DFT results

* hexagonal gallium mononitride (No. 186): GW (G0W0 from r²SCAN) calculated band gap 2.2 eV; vs experimental value: GaN (2H, P63mc): band gap 3.4 eV
* 3R-ScAgO2: HSE06 magnetic moment 0.0 μB per atom